Q: What does BEEF-vdW give for the (101) tetragonal La6Sn3O2 surface (I4/mmm) (d_slab = 14.3 Å)?
A: The electronic density of states near the Fermi level (within about 0.2 eV) is 0.846 states/eV per atom.

Task: estimate the r²SCAN result for the (11-20) hexagonal LaYNi4Sn2 surface (P-6m2) (d_slab = 8.7 Å).
Answer: electronic density of states near the Fermi level (within about 0.2 eV) 0.700 states/eV per atom

Task: estimate the HSE result for the (110) tetragonal Sc4TiIr5 surface (P4/mmm) (d_slab = 8.7 Å).
Answer: electronic density of states near the Fermi level (within about 0.2 eV) 0.490 states/eV per atom

Q: What does GGA-PBEsol give for the (010) monoclinic PtNi2 surface (C2/m) (d_slab = 5.5 Å)?
A: The electronic density of states near the Fermi level (within about 0.2 eV) is 1.627 states/eV per atom, the DOS spin polarization near EF is -59.72 % and the maximum spin magnetic moment on a single atom is 0.881 Bohr magnetons.